Simulation summary

compound & space group & system & theory & remark & result \\
\hline
ordered Hf0.5Zr0.5O2 & Cmmm & K atom occupying a Zr lattice site (K_Zr), μi = μi(pure element) for every species & rev-vdW-DF2 with HSE06 band edges & not checked against measurements & defect formation energy with EF halfway between the VBM and CBM 8.07 eV; lowest-formation-energy charge state at midgap -3 e \\
ordered AlSb0.125As0.875 & F-43m & Cr in an interstitial position (Cr_i), ordered alloy, chemical potentials referenced to the elemental phases & r2SCAN with HSE06 band edges & a lower state may be missing; not checked against measurements & defect formation energy with EF halfway between the VBM and CBM 1.51 eV; lowest-formation-energy charge state at midgap 1 e \\
InAl3P4 & P-43m & Er on In's site, an ordered alloy, with the pure elements as reservoirs & rev-vdW-DF2 with HSE06 band edges & the guest's 4f shell is frozen; not checked against measurements & defect formation energy with EF halfway between the VBM and CBM -0.78 eV; lowest-formation-energy charge state at midgap 0.00 e \\
ordered Mg0.25Zn0.75Se & P-43m & Ag in an interstitial position (Ag_i), ordered alloy, chemical potentials referenced to the elemental phases & rev-vdW-DF2 with HSE06 band edges & a lower state may be missing; not checked against measurements & defect formation energy with EF halfway between the VBM and CBM 1.43 eV; lowest-formation-energy charge state at midgap 1 e \\
galena (PbS) & Fm-3m & Cd atom occupying a Pb lattice site (Cd_Pb), μi = μi(pure element) for every species & HSE & not checked against measurements & defect formation energy with EF halfway between the VBM and CBM 0.01 eV; lowest-formation-energy charge state at midgap 0.00 e; formation energy in the 0 charge state with the Fermi level at the valence band maximum 0.01 eV \\
ordered Mg0.75Cd0.25Te & P-43m & Ti in an interstitial position (Ti_i), ordered alloy, chemical potentials referenced to the elemental phases & HSE & a lower state may be missing; a hybrid suits this metal reservoir poorly; not checked against measurements & defect formation energy with EF halfway between the VBM and CBM 0.85 eV; lowest-formation-energy charge state at midgap 2 e; formation energy in the +3 charge state with the Fermi level at the valence band maximum -1.95 eV; formation energy in the +2 charge state with the Fermi level at the valence band maximum -1.90 eV; formation energy in the +1 charge state with the Fermi level at the valence band maximum -0.48 eV \\
GaAl3P4 & P-43m & Se on P's site, an ordered alloy, with the pure elements as reservoirs & HSE & not checked against measurements & defect formation energy with EF halfway between the VBM and CBM -0.31 eV; lowest-formation-energy charge state at midgap 1 e; formation energy in the +1 charge state with the Fermi level at the valence band maximum -1.46 eV \\
ScAl7N8 & Cm & Cd on Sc's site, an ordered alloy, with the pure elements as reservoirs & r2SCAN with HSE06 band edges & not checked against measurements & defect formation energy with EF halfway between the VBM and CBM 5.12 eV; lowest-formation-energy charge state at midgap -1 e \\